| Crystal | System | Functional | Remark | Result |
|---|---|---|---|---|
| the gas-phase ligand exchange IrCl3 + AlH3 → IrHCl2 + AlH2Cl | - | collision theory for hard spheres 5 Å across | not checked against measurements; no saddle was found, and the real rate may be far lower; the pair may be trapped as a complex | log10 of an upper bound on the rate constant in cm³ molecule⁻¹ s⁻¹ (100 °C, high-pressure limit) -9.4; log10 of an upper bound on the rate constant in cm³ molecule⁻¹ s⁻¹ (200 °C, high-pressure limit) -9.3; log10 of an upper bound on the rate constant in cm³ molecule⁻¹ s⁻¹ (300 °C, high-pressure limit) -9.3; log10 of an upper bound on the rate constant in cm³ molecule⁻¹ s⁻¹ (400 °C, high-pressure limit) -9.2 |
| gas-phase protolysis Ir(acac)(cod) + CH3OH → Ir(CH3O)(cod) + Hacac | Hacac: acetylacetone (enol), acac: acetylacetonate, cod: 1,5-cyclooctadiene | collision-limit rate theory on r2SCAN-D4//ωB97X-D3(BJ) | the same calculation in ωB97M-V missed its lab check on rates; no saddle was found, and the real rate may be far lower | log10 of an upper bound on the rate constant in cm³ molecule⁻¹ s⁻¹ (100 °C, high-pressure limit) -27.7; log10 of an upper bound on the rate constant in cm³ molecule⁻¹ s⁻¹ (200 °C, high-pressure limit) -23.4; log10 of an upper bound on the rate constant in cm³ molecule⁻¹ s⁻¹ (300 °C, high-pressure limit) -20.6; log10 of an upper bound on the rate constant in cm³ molecule⁻¹ s⁻¹ (400 °C, high-pressure limit) -18.6 |
| vapor-phase ligand metathesis of ScCl₃ with AlH₃ giving ScHCl₂ and AlH₂Cl | - | collision-limit rate theory on ωB97M-V//ωB97X-D3(BJ) | not checked against measurements; no saddle was found, and the real rate may be far lower; the pair may be trapped as a complex | log10 of an upper bound on the rate constant in cm³ molecule⁻¹ s⁻¹ (100 °C, high-pressure limit) -15.3; log10 of an upper bound on the rate constant in cm³ molecule⁻¹ s⁻¹ (200 °C, high-pressure limit) -13.7; log10 of an upper bound on the rate constant in cm³ molecule⁻¹ s⁻¹ (300 °C, high-pressure limit) -12.6; log10 of an upper bound on the rate constant in cm³ molecule⁻¹ s⁻¹ (400 °C, high-pressure limit) -11.8 |
| gas-phase oxidative addition RhCp + SiH2Cl2 → RhH(SiHCl2)Cp | - | collision theory for hard spheres 5 Å across | not checked against measurements; no saddle was found, and the real rate may be far lower; needs a change of spin, so may be far slower; may be far slower at low pressure | log10 of an upper bound on the rate constant in cm³ molecule⁻¹ s⁻¹ (100 °C, singlet path, high-pressure limit) -9.6; log10 of an upper bound on the rate constant in cm³ molecule⁻¹ s⁻¹ (200 °C, singlet path, high-pressure limit) -9.5; log10 of an upper bound on the rate constant in cm³ molecule⁻¹ s⁻¹ (300 °C, singlet path, high-pressure limit) -9.5; log10 of an upper bound on the rate constant in cm³ molecule⁻¹ s⁻¹ (400 °C, singlet path, high-pressure limit) -9.4 |
| reaction of MoCl₅ with HCOOH to form Mo(HCOO)Cl₄ and HCl in the gas phase | - | collision-limit rate theory on PBE0-D3(BJ)//ωB97X-D3(BJ) (ωB97X-V for some structures) | the same calculation in ωB97M-V missed its lab check on rates; no saddle was found, and the real rate may be far lower | log10 of an upper bound on the rate constant in cm³ molecule⁻¹ s⁻¹ (100 °C, high-pressure limit) -10.9; log10 of an upper bound on the rate constant in cm³ molecule⁻¹ s⁻¹ (200 °C, high-pressure limit) -10.8; log10 of an upper bound on the rate constant in cm³ molecule⁻¹ s⁻¹ (300 °C, high-pressure limit) -10.8; log10 of an upper bound on the rate constant in cm³ molecule⁻¹ s⁻¹ (400 °C, high-pressure limit) -10.7 |
| vapor-phase ligand metathesis of GaF₃ with AlH(CH₃)₂ giving GaHF₂ and Al(CH₃)₂F | - | collision theory for hard spheres 5 Å across | not checked against measurements; no saddle was found, and the real rate may be far lower; the pair may be trapped as a complex | log10 of an upper bound on the rate constant in cm³ molecule⁻¹ s⁻¹ (100 °C, high-pressure limit) -9.5; log10 of an upper bound on the rate constant in cm³ molecule⁻¹ s⁻¹ (200 °C, high-pressure limit) -9.4; log10 of an upper bound on the rate constant in cm³ molecule⁻¹ s⁻¹ (300 °C, high-pressure limit) -9.4; log10 of an upper bound on the rate constant in cm³ molecule⁻¹ s⁻¹ (400 °C, high-pressure limit) -9.3 |
| gas-phase metathesis of AlF₃ with SiH₃N(CH₃)₂ to form Al(N(CH₃)₂)F₂ and SiH₃F | - | collision-limit rate theory on PBE0-D3(BJ)//ωB97X-D3(BJ) | not checked against measurements; no saddle was found, and the real rate may be far lower; the pair may be trapped as a complex | log10 of an upper bound on the rate constant in cm³ molecule⁻¹ s⁻¹ (100 °C, high-pressure limit) -10.1; log10 of an upper bound on the rate constant in cm³ molecule⁻¹ s⁻¹ (200 °C, high-pressure limit) -10.1; log10 of an upper bound on the rate constant in cm³ molecule⁻¹ s⁻¹ (300 °C, high-pressure limit) -10.0; log10 of an upper bound on the rate constant in cm³ molecule⁻¹ s⁻¹ (400 °C, high-pressure limit) -10.0 |
| gas-phase protolysis CuCl + (CH3)3CNH2 → Cu((CH3)3CNH) + HCl | - | collision-limit rate theory on ωB97M-V//ωB97X-D3(BJ) | this method missed its lab check on rates; no saddle was found, and the real rate may be far lower; the pair may be trapped as a complex | log10 of an upper bound on the rate constant in cm³ molecule⁻¹ s⁻¹ (100 °C, high-pressure limit) -29.3; log10 of an upper bound on the rate constant in cm³ molecule⁻¹ s⁻¹ (200 °C, high-pressure limit) -25.1; log10 of an upper bound on the rate constant in cm³ molecule⁻¹ s⁻¹ (300 °C, high-pressure limit) -22.4; log10 of an upper bound on the rate constant in cm³ molecule⁻¹ s⁻¹ (400 °C, high-pressure limit) -20.4 |